{"formula": "SrCa4O5", "sg": "C2/m", "xc": "r2SCANh", "remark": "without LO-TO splitting", "highest phonon wavenumber at q = 0 (without LO–TO splitting) [cm^-1]": 484}
{"formula": "Fe3Co4Ga", "sg": "P4/mmm", "xc": "r2SCAN", "E_f [eV atom⁻¹]": -0.2}